DFT results

[r2SCAN ΔSCF on r2SCAN+rVV10 geometries] hydroxyl-covered monoclinic HfO2(-111) with OH densities of 2.3 nm⁻² (terminal) and 2.3 nm⁻² (bridging), surface Hf atom (bonded to 6 O, and to O of the adsorbate; 1.6 Å below the adsorbate-free surface's top heavy atom; one of 2 alike) beside the adsorbed product of the step O-Si(OEt)3* + H2O → O-Si(OH)(OEt)2* + EtOH (earlier: Si(OEt)4 binds at O-H and loses OEt as EtOH), surface coverage 0.76 nm⁻² (remark: its lab check passed, but had no case like this; the product may have lower forms; less sure for a transition metal in a compound): core-level Hf 4f7/2 binding-energy shift (relative to the substrate's own line) = 0.19 eV, initial-state part of the Hf 4f7/2 shift (relative to the substrate's own line) = 0.05 eV, final-state (screening) part of the Hf 4f7/2 shift (relative to the substrate's own line) = 0.14 eV